formula, case, theory, remark, result
amorphous indium gallium zinc oxide with an atomic ratio of In:Ga:Zn = 4:1:1, "O atom (bonded to 3 In and 1 Zn; 3.05 Å from the defect) at an O vacancy (charge +2; the missing O was bonded to 2 In and 1 Ga; nearest metals Ga at 2.2 Å, In at 2.3 Å, In at 2.4 Å, Zn at 3.0 Å and In at 3.0 Å)", HSE06 on r²SCAN geometries, such values missed their lab check; a learned potential made the glass; includes a lasting rearrangement of the glass, C_Q(¹⁷O) 4.58 MHz
amorphous In-Ga-Zn oxide (In:Ga:Zn = 2:1:2), "O atom (of a hydroxyl; neighbours Zn at 1.92 Å (which has 4 O), In at 2.46 Å (4 O), In at 2.59 Å (6 O); H at 0.992 Å; 0.99 Å from the defect) at interstitial H (charge -1; as a hydroxyl; nearest metals Zn at 2.5 Å, In at 2.8 Å, In at 3.0 Å, In at 3.1 Å and Zn at 3.2 Å)", LAK on r²SCAN geometries, "such values missed their lab check; a learned potential made the glass; metals trap two of the electrons, and in HSE06 such forms are almost never as stable as charge +1", C_Q(¹⁷O) -4.57 MHz; asymmetry η_Q of the quadrupole coupling tensor 0.78
amorphous indium gallium zinc oxide with an atomic ratio of In:Ga:Zn = 2:3:1, "O atom (bonded to 2 In, 1 Ga and 1 Zn at 1.85 to 2.36 Å), sample 3, generated by quenching, no defect introduced", r²SCAN with semicore states, such values missed their lab check; a learned potential made the glass, C_Q(¹⁷O) 4.05 MHz
amorphous indium gallium zinc oxide with an atomic ratio of In:Ga:Zn = 1:1:4, "O atom (bonded to 2 In, 1 Ga and 1 Zn at 1.84 to 2.17 Å), sample 6, generated by quenching, no defect introduced", r²SCAN with semicore states, such values missed their lab check; a learned potential made the glass, C_Q(¹⁷O) -2.24 MHz
non-crystalline Ga-Zn oxide of metal composition Ga:Zn = 2:1, "O atom (bonded to 3 Ga; 2.94 Å from the defect) at an O vacancy with one H 4.1 Å away (charge -1; as H on metal; the missing O was bonded to 2 Ga and 1 Zn; the metals nearest to the vacant site are Zn at 1.3 Å, Ga at 1.4 Å, Ga at 2.5 Å, Ga at 3.3 Å and Ga at 3.7 Å)", LAK on r²SCAN geometries, such values missed their lab check; a learned potential made the glass; metals trap two of the electrons; includes a lasting rearrangement of the glass, C_Q(¹⁷O) 5.08 MHz
non-crystalline In-Ga oxide of metal composition In:Ga = 1:2, "O atom (bonded to 1 In and 2 Ga at 1.79 to 2.10 Å), sample 6, generated by quenching, no defect introduced", LAK on r²SCAN geometries, "such values missed their lab check; a learned potential made the glass; the sign means little, as η is near 1", C_Q(¹⁷O) -4.36 MHz
non-crystalline In-Ga oxide of metal composition In:Ga = 2:1, "O atom (bonded to 3 In at 2.07 to 2.13 Å), sample 7, generated by quenching, no defect introduced", LAK on r²SCAN geometries, such values missed their lab check; a learned potential made the glass, C_Q(¹⁷O) 4.10 MHz
a-InGaZnO4, "O atom (bonded to 2 In and 1 Ga; 3.27 Å from the defect) at interstitial H (charge -1; as a hydroxyl; nearest metals Ga at 2.6 Å, Ga at 2.7 Å, In at 2.9 Å, Ga at 3.0 Å and Ga at 3.4 Å)", LAK on r²SCAN geometries, "such values missed their lab check; a learned potential made the glass; metals trap two of the electrons, and in HSE06 such forms are almost never as stable as charge +1; includes a lasting rearrangement of the glass", C_Q(¹⁷O) 3.20 MHz
amorphous indium gallium zinc oxide with an atomic ratio of In:Ga:Zn = 10:1:1, "O atom (bonded to 3 In; 2.54 Å from the defect) at interstitial H (charge -1; as a hydroxyl; nearest metals In at 2.7 Å, In at 2.8 Å, In at 2.8 Å, In at 3.0 Å and In at 3.0 Å)", LAK on r²SCAN geometries, "such values missed their lab check; a learned potential made the glass; metals trap two of the electrons, and in HSE06 such forms are almost never as stable as charge +1; includes a lasting rearrangement of the glass", C_Q(¹⁷O) 4.80 MHz
non-crystalline In-Ga oxide of metal composition In:Ga = 3:1, "O atom (bonded to 3 In and 1 Ga; 3.12 Å from the defect) at interstitial H (charge +1; as a hydroxyl; nearest metals Ga at 2.2 Å, In at 2.6 Å, In at 3.0 Å, Ga at 3.1 Å and In at 3.2 Å)", HSE06 on r²SCAN geometries, such values missed their lab check; a learned potential made the glass, C_Q(¹⁷O) -2.14 MHz
amorphous In-Ga-Zn oxide (In:Ga:Zn = 1:4:1), "O atom (bonded to 1 In and 2 Ga; 3.18 Å from the defect) at interstitial H (charge -1; as a hydroxyl; nearest metals Ga at 2.3 Å, Zn at 2.6 Å, Ga at 2.6 Å, In at 2.8 Å and Zn at 2.9 Å)", DFT (r2SCAN), "such values missed their lab check; a learned potential made the glass; metals trap two of the electrons, and in HSE06 such forms are almost never as stable as charge +1; includes a lasting rearrangement of the glass", C_Q(¹⁷O) 4.93 MHz; asymmetry η_Q of the quadrupole coupling tensor 0.32
non-crystalline Ga-Zn oxide of metal composition Ga:Zn = 1:1, "O atom (bonded to 3 Ga; to 3 Ga and 1 Zn without the defect; 2.78 Å from the defect) at an O vacancy holding one H (charge -1; as H on metal; the missing O was bonded to 1 Ga and 3 Zn; nearest metals Zn at 1.7 Å, Zn at 1.9 Å, Ga at 2.2 Å, Zn at 2.6 Å and Ga at 3.2 Å)", DFT (r2SCAN), such values missed their lab check; a learned potential made the glass; metals trap two of the electrons, C_Q(¹⁷O) 4.18 MHz; asymmetry η_Q of the quadrupole coupling tensor 0.52
amorphous In-Ga-Zn oxide (In:Ga:Zn = 3:2:1), "O atom (bonded to 1 In, 1 Ga and 2 Zn; 3.51 Å from the defect) at interstitial H (charge -1; as a hydroxyl; nearest metals Zn at 2.4 Å, Zn at 2.6 Å, Ga at 2.7 Å, In at 2.7 Å and In at 3.0 Å)", DFT (r2SCAN), "such values missed their lab check; a learned potential made the glass; metals trap two of the electrons, and in HSE06 such forms are almost never as stable as charge +1; includes a lasting rearrangement of the glass", C_Q(¹⁷O) -3.68 MHz; asymmetry η_Q of the quadrupole coupling tensor 0.31
non-crystalline In-Zn oxide of metal composition In:Zn = 1:2, "O atom (bonded to 4 Zn at 1.95 to 2.04 Å), sample 5, generated by quenching, no defect introduced", r²SCAN with semicore states, such values missed their lab check; a learned potential made the glass, C_Q(¹⁷O) 2.80 MHz
amorphous In-Zn oxide (In:Zn = 1:5), "O atom (bonded to 4 Zn; 2.97 Å from the defect) at an O vacancy (charge +2; the missing O was bonded to 4 Zn; nearest metals Zn at 1.9 Å, Zn at 2.2 Å, Zn at 2.5 Å, Zn at 2.5 Å and Zn at 3.3 Å)", HSE06 on r²SCAN geometries, such values missed their lab check; a learned potential made the glass, C_Q(¹⁷O) -2.30 MHz
amorphous indium gallium zinc oxide with an atomic ratio of In:Ga:Zn = 2:1:3, "O atom (bonded to 1 In and 2 Ga; 3.89 Å from the defect) at an O vacancy holding one H (charge -1; as H on metal; the missing O was bonded to 3 In and 1 Zn; nearest metals In at 2.0 Å, In at 2.1 Å, Zn at 2.4 Å, Zn at 3.2 Å and Zn at 3.2 Å)", LAK on r²SCAN geometries, "such values missed their lab check; a learned potential made the glass; it may ionize in a larger cell; metals trap two of the electrons, and in HSE06 such forms are almost never as stable as charge +1; includes a lasting rearrangement of the glass", C_Q(¹⁷O) 4.94 MHz
non-crystalline In-Zn oxide of metal composition In:Zn = 5:1, "O atom (bonded to 4 In; 3.67 Å from the defect) at interstitial H (charge -1; as H on metal; nearest metals In at 1.7 Å, In at 1.8 Å, In at 2.7 Å, Zn at 3.4 Å and Zn at 3.6 Å)", HSE06 on r²SCAN geometries, such values missed their lab check; a learned potential made the glass; usually not the lowest form at this charge, C_Q(¹⁷O) -2.24 MHz
non-crystalline Ga-Zn oxide of metal composition Ga:Zn = 5:1, "O atom (bonded to 2 Ga and 1 Zn; 3.72 Å from the defect) at an O vacancy (charge +2; the missing O was bonded to 3 Ga; nearest metals Ga at 1.8 Å, Ga at 2.4 Å, Ga at 2.6 Å, Ga at 2.9 Å and Ga at 3.3 Å)", DFT (r2SCAN), such values missed their lab check; a learned potential made the glass; includes a lasting rearrangement of the glass, C_Q(¹⁷O) 5.24 MHz; asymmetry η_Q of the quadrupole coupling tensor 0.61
a-Ga2O3, "O atom (bonded to 3 Ga at 1.86 to 1.87 Å), sample 5, generated by quenching, no defect introduced", r²SCAN with semicore states, such values missed their lab check; a learned potential made the glass, C_Q(¹⁷O) 5.67 MHz
amorphous indium gallium zinc oxide with an atomic ratio of In:Ga:Zn = 1:3:6, "O atom (bonded to 3 Ga and 1 Zn at 1.86 to 2.29 Å), sample 5, generated by quenching, no defect introduced", r²SCAN with semicore states, such values missed their lab check; a learned potential made the glass, C_Q(¹⁷O) 2.79 MHz
non-crystalline In-Zn oxide of metal composition In:Zn = 2:1, "O atom (bonded to 3 In; to 4 In without the defect; 2.35 Å from the defect) at an O vacancy holding two H (charge 0; as two H on metals; the missing O was bonded to 4 In; nearest metals In at 2.1 Å, In at 2.3 Å, In at 2.4 Å, In at 2.8 Å and Zn at 3.7 Å)", LAK on r²SCAN geometries, such values missed their lab check; a learned potential made the glass, C_Q(¹⁷O) 4.88 MHz
non-crystalline In-Ga oxide of metal composition In:Ga = 1:5, "O atom (bonded to 1 In and 2 Ga; 3.83 Å from the defect) at an O vacancy (charge 0; the missing O was bonded to 3 Ga; nearest metals Ga at 1.9 Å, Ga at 2.2 Å, Ga at 2.4 Å, Ga at 2.6 Å and Ga at 3.9 Å)", HSE06 on r²SCAN geometries, such values missed their lab check; a learned potential made the glass, C_Q(¹⁷O) 5.13 MHz
non-crystalline In-Zn oxide of metal composition In:Zn = 1:1, "O atom (bonded to 2 In and 2 Zn; 2.95 Å from the defect) at an O vacancy holding one H (charge +1; as H on metal; the missing O was bonded to 1 In and 2 Zn; nearest metals Zn at 1.7 Å, Zn at 1.9 Å, In at 2.2 Å, Zn at 3.3 Å and Zn at 3.5 Å)", LAK on r²SCAN geometries, such values missed their lab check; a learned potential made the glass, C_Q(¹⁷O) -1.39 MHz
amorphous indium gallium zinc oxide with an atomic ratio of In:Ga:Zn = 3:1:2, "O atom (bonded to 1 Ga and 3 Zn; 2.65 Å from the defect) at an O vacancy (charge +2; the missing O was bonded to 1 In, 2 Ga and 1 Zn; nearest metals Zn at 2.2 Å, Ga at 2.3 Å, Ga at 2.4 Å, In at 2.5 Å and Zn at 3.4 Å)", LAK on r²SCAN geometries, such values missed their lab check; a learned potential made the glass, C_Q(¹⁷O) -3.70 MHz
amorphous indium gallium zinc oxide with an atomic ratio of In:Ga:Zn = 3:1:1, "O atom (neighbours Zn at 2.18 Å (which has 5 O), In at 2.18 Å (5 O), In at 2.19 Å (6 O), In at 2.41 Å (5 O); 3.36 Å from the defect) at an O vacancy with one H 2.8 Å away (charge -1; as H on metal; the missing O was bonded to 3 In and 1 Ga; the metals nearest to the vacant site are Ga at 1.4 Å, In at 2.0 Å, In at 2.5 Å, In at 3.6 Å and Ga at 3.9 Å)", LAK on r²SCAN geometries, "such values missed their lab check; a learned potential made the glass; metals trap two of the electrons, and in HSE06 such forms are almost never as stable as charge +1", C_Q(¹⁷O) -2.68 MHz; asymmetry η_Q of the quadrupole coupling tensor 0.14
amorphous Ga-Zn oxide (Ga:Zn = 1:2), "O atom (bonded to 4 Zn; 2.69 Å from the defect) at an O vacancy with one H 2.6 Å away (charge -1; as H on metal; the missing O was bonded to 4 Zn; the metals nearest to the vacant site are Zn at 1.5 Å, Zn at 1.6 Å, Zn at 1.8 Å, Zn at 2.1 Å and Zn at 3.5 Å)", DFT (r2SCAN), "such values missed their lab check; a learned potential made the glass; metals trap two of the electrons, and in HSE06 such forms are almost never as stable as charge +1", C_Q(¹⁷O) -3.14 MHz; asymmetry η_Q of the quadrupole coupling tensor 0.53
amorphous indium gallium zinc oxide with an atomic ratio of In:Ga:Zn = 1:2:1, "O atom (bonded to 1 In, 1 Ga and 1 Zn; 3.12 Å from the defect) at an O vacancy (charge 0; the missing O was bonded to 1 In and 2 Ga; nearest metals Ga at 1.5 Å, Ga at 1.6 Å, In at 2.3 Å, Zn at 2.9 Å and Zn at 2.9 Å)", HSE06 on r²SCAN geometries, "such values missed their lab check; a learned potential made the glass; the sign means little, as η is near 1", C_Q(¹⁷O) 3.84 MHz
amorphous indium gallium zinc oxide with an atomic ratio of In:Ga:Zn = 1:3:2, "O atom (bonded to 1 In and 2 Ga; 2.72 Å from the defect) at an O vacancy holding two H (charge 0; as two H on metals; the missing O was bonded to 2 Ga and 2 Zn; nearest metals Zn at 1.9 Å, Ga at 2.0 Å, Ga at 2.1 Å, Zn at 2.4 Å and Zn at 3.4 Å)", HSE06 on r²SCAN geometries, such values missed their lab check; a learned potential made the glass, C_Q(¹⁷O) 5.73 MHz
amorphous indium gallium zinc oxide with an atomic ratio of In:Ga:Zn = 4:2:3, "O atom (bonded to 2 In and 1 Ga; 4.00 Å from the defect) at an O vacancy holding one H (charge -1; as H on metal; the missing O was bonded to 1 In, 1 Ga and 2 Zn; nearest metals Zn at 1.6 Å, Ga at 1.7 Å, Zn at 2.0 Å, In at 2.6 Å and Zn at 3.2 Å)", DFT (r2SCAN), "such values missed their lab check; a learned potential made the glass; it may ionize in a larger cell; metals trap two of the electrons, and in HSE06 such forms are almost never as stable as charge +1", C_Q(¹⁷O) 4.81 MHz; asymmetry η_Q of the quadrupole coupling tensor 0.21